Computed values

- HfZrO4 in Pc, Al on Zr's site next to Ti on Hf's site, polar orthorhombic phase, Hf and Zr in alternate (001) planes, charge 0, spin 1/2, about C1 symmetry, nucleus: O with 1 Ti at 1.96 Å and 2 Zr at 2.03 to 2.28 Å, 2.7 Å from the atom with the most spin: r2SCAN on HSE06 geometries (remark: a lower, rearranged state exists; in a test radical the isotropic part was over 25% off the all-electron value) isotropic ¹⁷O hyperfine coupling a -10.1 MHz, axial ¹⁷O hyperfine coupling b (A∥ = a + 2b) -9.41 MHz
- cubic Y2O3 in Ia-3, Zn on Y's site, charge -2, spin 1/2, on the Y site with 6 O at a mean 2.28 Å, about C1 symmetry, nucleus: O with 1 Zn at 2.07 Å and 3 Y at 2.23 to 2.30 Å, 2.07 Å from the atom with the most spin: PBEsol on HSE06 geometries (remark: this charge is never the stable one) isotropic ¹⁷O hyperfine coupling a -64.0 MHz, axial ¹⁷O hyperfine coupling b (A∥ = a + 2b) -10.6 MHz, quadrupole coupling eQVzz/h of ¹⁷O -3.14 MHz, net spin on the atom (in its Voronoi cell) 0.083 electrons
- monoclinic zirconia, nickel at the zirconium position, charge 0, spin 1, about C1 symmetry, nucleus: O with 1 Ni at 2.10 Å and 3 Zr at 2.10 to 2.22 Å, 2.1 Å from the atom with the most spin: r2SCAN on HSE06 geometries (remark: a lower, rearranged state exists; in a test radical the isotropic part was over 25% off the all-electron value) isotropic ¹⁷O hyperfine coupling a -28.7 MHz, axial ¹⁷O hyperfine coupling b (A∥ = a + 2b) -6.72 MHz
- alpha-alumina, silicon at the aluminum position paired with magnesium at the aluminum position, charge -1, spin 1/2, about C1 symmetry, nucleus: O with 3 Al at 1.79 to 1.92 Å, 2.32 Å from the atom with the most spin: DD-PBE0 on HSE06 geometries (remark: this charge is never the stable one) isotropic ¹⁷O hyperfine coupling a -92.4 MHz, axial ¹⁷O hyperfine coupling b (A∥ = a + 2b) -11.3 MHz, quadrupole coupling eQVzz/h of ¹⁷O 2.40 MHz, net spin on the atom (in its Voronoi cell) 0.082 electrons
- m-hafnium oxide, tungsten at the hafnium position paired with lanthanum at the hafnium position, charge +2, spin 1/2, about C1 symmetry, nucleus: O with 3 Hf at 2.04 to 2.14 Å, 2.83 Å from the atom with the most spin: PBEsol on HSE06 geometries isotropic ¹⁷O hyperfine coupling a -1.65 MHz, axial ¹⁷O hyperfine coupling b (A∥ = a + 2b) -4.14 MHz, net spin on the atom (in its Voronoi cell) 0.025 electrons
- low quartz (silica), iridium interstitial, charge +2, spin 1/2, about C1 symmetry, nucleus: O with 2 Si at 1.62 to 1.64 Å, 2.78 Å from the atom with the most spin: r2SCAN on HSE06 geometries (remark: in a test radical the isotropic part was over 25% off the all-electron value) isotropic ¹⁷O hyperfine coupling a -14.6 MHz, axial ¹⁷O hyperfine coupling b (A∥ = a + 2b) -5.06 MHz
- magnesium oxide, gallium at the magnesium position paired with boron at the magnesium position, charge +1, spin 1/2, about Cs symmetry, nucleus: O with 5 Mg at 1.97 to 2.05 Å, 2.76 Å from the atom with the most spin: PBEsol on HSE06 geometries (remark: this charge is never the stable one) isotropic ¹⁷O hyperfine coupling a -44.5 MHz, axial ¹⁷O hyperfine coupling b (A∥ = a + 2b) -4.01 MHz, quadrupole coupling eQVzz/h of ¹⁷O 1.23 MHz, net spin on the atom (in its Voronoi cell) 0.038 electrons
- wurtzite ZnO in P63mc, Cu on Zn's site next to In on Zn's site, charge +1, spin 1/2, about C1 symmetry, nucleus: O with 1 Cu at 1.91 Å and 3 Zn at 1.95 to 2.01 Å, 1.91 Å from the atom with the most spin: PBEsol on HSE06 geometries isotropic ¹⁷O hyperfine coupling a -11.8 MHz, axial ¹⁷O hyperfine coupling b (A∥ = a + 2b) -15.6 MHz, net spin on the atom (in its Voronoi cell) 0.095 electrons